DFT results

Formula, Space group, Method, Result
SnRb2AsH, P2_1/m, r²SCAN+rVV10, calculated minimum direct band gap 0.79 eV; calculated E_gap with SO coupling 0.78 eV
potassium silver palladium fluoride (KAgPdF6), P312, HSE06, calculated minimum direct band gap 2.89 eV; calculated E_gap with SO coupling 2.74 eV
strontium europium tantalum oxide (Sr2EuTaO6), R-3, HSE06, calculated minimum direct band gap 3.85 eV
RuNaP2O7, C2, HSE06, calculated minimum direct band gap 2.35 eV
Gd3TaO7, C2221, HSE06, calculated minimum direct band gap 5.36 eV; calculated E_gap with SO coupling 5.02 eV
ZrP2O6F2, P-3m1, HSE06, calculated minimum direct band gap 6.00 eV; calculated E_gap with SO coupling 6.00 eV
rubidium scandium oxide (RbSc3O5), Pnma, HSE06, calculated minimum direct band gap 5.62 eV; calculated E_gap with SO coupling 5.62 eV
intermetallic HfRuIrAl, F-43m, HSE06, calculated minimum direct band gap 0.64 eV; calculated E_gap with SO coupling 0.49 eV; calculated lowest direct energy gap with spin–orbit effects 0.54 eV